Simulation summary

copper on the gallium site near the interface of a-Al$_{2}$O$_{3}$ on a-InGaZnO$_{4}$, 0.5 Å from interface 2 in a-InGaZnO$_{4}$, coordinated by 5 O by DFT-HSE06 (remark: one site in one model; one charge is only metastable; the glass itself may hold the carrier) -> (-1/-2) charge transition level above the a-InGaZnO$_{4}$ VBM 3.16 eV, CTL (-1/-2) depth below the a-InGaZnO$_{4}$ CBM -0.54 eV, (-1/-2) charge transition level above the a-Al$_{2}$O$_{3}$ VBM 3.04 eV, CTL (-1/-2) depth below the a-Al$_{2}$O$_{3}$ CBM 2.40 eV
O vacancy with added NH near the interface of amorphous SiO$_{2}$ on amorphous InGaZnO$_{4}$, in the amorphous InGaZnO$_{4}$, 3.3 Å away from interface 1 by DFT-r2SCAN (remark: one site in one model; a metastable level in HSE06; the glass itself may hold the carrier; the passivant doesn't stay bonded at the defect; includes a wider rearrangement of the stack; an unsure charge correction; its depth differs with its charge; the same calculation in HSE06 missed its lab check) -> (+6/+5) charge transition level above the a-InGaZnO$_{4}$ VBM 0.28 eV, (+5/+4) charge transition level above the a-InGaZnO$_{4}$ VBM 0.26 eV, (+4/+3) charge transition level above the a-InGaZnO$_{4}$ VBM 0.96 eV